Computed values

[r2SCAN+rVV10] intermetallic NbSn (#221): D(E) averaged from about 0.2 eV below to about 0.2 eV above EF = 0.820 states/eV per atom, mean magnitude of the group velocity on the Fermi surface = 4.777 10⁵ m/s
[MS1] intermetallic MnCo (#221), under uniaxial strain of +1.5% in the [001] direction: D(E) averaged from about 0.2 eV below to about 0.2 eV above EF = 0.699 states/eV per atom, mean magnitude of the group velocity on the Fermi surface = 3.803 10⁵ m/s, DOS spin polarization near EF = 79.37 %, largest local magnetic moment (spin contribution) = 3.023 μB, elastic strain energy = 1.482 meV atom⁻¹, uniaxial tensile stress (negative in compression) = 3.399 GPa
[HISS] intermetallic Sr2Au3Ag4 (#69), under uniaxial strain of +1.5% in the [001] direction: D(E) averaged from about 0.2 eV below to about 0.2 eV above EF = 0.294 states/eV per atom, elastic strain energy = 1.168 meV atom⁻¹, uniaxial tensile stress (negative in compression) = 1.079 GPa
[LDA] lanthanum cobalt silicide (La2Co2Si) (#166): D(E) averaged from about 0.2 eV below to about 0.2 eV above EF = 1.089 states/eV per atom
[r2SCAN+rVV10] intermetallic NiHf (#166): D(E) averaged from about 0.2 eV below to about 0.2 eV above EF = 0.617 states/eV per atom, mean magnitude of the group velocity on the Fermi surface = 4.930 10⁵ m/s
[PBEsol] hafnium indium oxide (Hf3InO) (#63), (001)-plane biaxial strain: +3%: D(E) averaged from about 0.2 eV below to about 0.2 eV above EF = 0.524 states/eV per atom, elastic strain energy = 21.27 meV atom⁻¹, direction-averaged in-plane stress σip (positive for tension) = 5.885 GPa
[PBEsol] intermetallic AuPd2CuSn2 (#156), ε = +1% along [1-100], all other strain components zero: D(E) averaged from about 0.2 eV below to about 0.2 eV above EF = 0.326 states/eV per atom, elastic strain energy = 0.966 meV atom⁻¹, uniaxial tensile stress (negative in compression) = 1.808 GPa
[HSE06] intermetallic Hf2NiRh (#123): D(E) averaged from about 0.2 eV below to about 0.2 eV above EF = 0.537 states/eV per atom
[rMS-RPBEl] titanium nickel germanide (TiNi6Ge) (#123): D(E) averaged from about 0.2 eV below to about 0.2 eV above EF = 0.498 states/eV per atom
[r2SCAN] intermetallic Fe5Pt4Ni (#47), (001)-plane biaxial strain: +3.6%: D(E) averaged from about 0.2 eV below to about 0.2 eV above EF = 0.633 states/eV per atom, DOS spin polarization near EF = -56.13 %, largest local magnetic moment (spin contribution) = 3.335 μB, elastic strain energy = 38.83 meV atom⁻¹, direction-averaged in-plane stress σip (positive for tension) = 12.26 GPa
[rev-vdW-DF2] ScGe2 (Cmcm), -2.4% biaxial strain in the (001) plane, other dimensions held: D(E) averaged from about 0.2 eV below to about 0.2 eV above EF = 0.376 states/eV per atom
[v2-sregTM] MgTi2C (R-3m), +3.6% shear strain between [11-20] and [0001]: D(E) averaged from about 0.2 eV below to about 0.2 eV above EF = 0.492 states/eV per atom, mean magnitude of the group velocity on the Fermi surface = 2.912 10⁵ m/s
[r2SCAN] intermetallic Sr4PdAg3 (#166): D(E) averaged from about 0.2 eV below to about 0.2 eV above EF = 0.682 states/eV per atom, VRH shear modulus G = 15.54 GPa, E_VRH = 40.55 GPa, elastic modulus C11 = 55.01 GPa, elastic modulus C12 = 24.82 GPa, elastic modulus C13 = 23.92 GPa
[BEEF-vdW] gold indium antimonide (Au2In2Sb) (#156), at a pressure of 2 GPa: D(E) averaged from about 0.2 eV below to about 0.2 eV above EF = 0.426 states/eV per atom
[r2SCAN] intermetallic Nb6Cr (#12), (010)-plane biaxial strain: +2%: D(E) averaged from about 0.2 eV below to about 0.2 eV above EF = 1.203 states/eV per atom, elastic strain energy = 8.169 meV atom⁻¹, direction-averaged in-plane stress σip (positive for tension) = 3.910 GPa
[PBEsol] TaNb3AsP3 (#8), (001)-plane biaxial strain: -4.5%: D(E) averaged from about 0.2 eV below to about 0.2 eV above EF = 0.135 states/eV per atom, elastic strain energy = 68.97 meV atom⁻¹, direction-averaged in-plane stress σip (positive for tension) = -15.83 GPa